Ca$_{2}$ScWO$_{6}$ in C2/m, #12 by BEEF-vdW -> volume 12.6 A^3/atom
Fe$_{2}$AlSi in P4/mmm, #123, -2.4% (100) biaxial strain by MACE-MPA-0 (machine-learned potential) -> volume 10.6 A^3/atom
CuTi$_{2}$Sb$_{2}$P in Cm, #8 by r2SCAN+SOC -> ΔH$_{f}$ -0.37 eV atom⁻¹
Cu$_{2}$ScInS$_{3}$Te in P1, #1 by HSE06 -> calculated band gap 1.96 eV
Na$_{2}$HgSiSe$_{4}$ in I-42m, #121 by HISS -> calculated band gap 2.01 eV
CdZn4Te4S in I-4 by PBEsol (remark: without LO-TO splitting) -> highest optical phonon frequency at Γ 283 cm-1
Ca$_{2}$SiSe$_{2}$S$_{2}$ in Cc, #9 by r2SCAN -> ΔH$_{f}$ -1.65 eV atom⁻¹
Cd$_{3}$SnSe$_{4}$ in I-42m, #121, under uniaxial strain of +2% in the [100] direction by HSE06 -> lattice parameter c 12.44 angstrom, density 5.120 g cm⁻³, mean nearest-neighbour distance 2.700 angstrom, minimum first-shell coordination distance d$_{min}$ of Sn 2.896 angstrom, d$_{max}$ from Sn to its first coordination shell 2.896 angstrom, average strain perpendicular to the loading direction -0.863 %